According to HSE06, Cu4ScInAl2S4Se4 (space group C2) has an energy of mixing from Cu2InAlS2Se2 and Cu2ScAlS2Se2 in the C2 structure of 0.298 meV/atom.